Computed values

Crystal	Space group	Case	Functional	Result
ReFe4Ir	Cmmm	-	r2SCAN meta-GGA	formation enthalpy -0.02 eV atom⁻¹
ZnGa7Te8	R3m	(01-15) surface	r2SCAN meta-GGA	γ_surf 0.21 J/m²
La2Os2Cl	P-6m2	-	r2SCAN meta-GGA	magnetic moment per atom 0.00 μB/atom
La2In	P6_3/mmc	(10-10) surface	r²SCAN+rVV10	γ_surf 0.99 J/m²
GdNi2	Fd-3m	-	r2SCAN meta-GGA	calculated VBM–CBM gap 0.00 eV
Gd4Ru3Pd	Im-3m	-	r2SCAN meta-GGA	magnetic moment per atom 3.54 μB/atom
LiAlGeO4	Imma	-	TASK	calculated TASK lowest direct band gap minus fundamental band gap 0.03 eV
Rb2HfTeO6	Fm-3m	-	mBJ	calculated difference between the lowest direct gap and the fundamental band gap in mBJ 0.03 eV
rocksalt SnAs	Fm-3m	(111) surface	r2SCAN meta-GGA	γ_surf 0.30 J/m²
Pd4InGaAl2	P2_1	-	r2SCAN meta-GGA	magnetic moment per atom 0.00 μB/atom
TmNi2In	Pmma	-	r2SCAN meta-GGA	V/N 17.1 Å³/atom
LaCu2	P6/mmm	-	r2SCAN meta-GGA	mass per unit volume 7.13 g/cm3; cohesive energy E_c 4.10 eV atom⁻¹; density of states at the Fermi energy 0.578 per eV per atom
Cs2AgSbCl6	R-3m	-	r²SCAN+rVV10	formation enthalpy -1.57 eV atom⁻¹
Si: silicon with 1 B and 1 Si added, structure 230bba	-	-	PBEsol	relative energy (starting structure = 0) -0.39 eV
Be2PO3(BO3)	P2_1	-	r2SCAN meta-GGA	mass per unit volume 2.24 g/cm3; energy relative to competing phases 0 meV per atom; cohesive energy E_c 6.12 eV atom⁻¹
Ca4AsCl5	Immm	-	r²SCAN+rVV10	formation enthalpy -2.46 eV atom⁻¹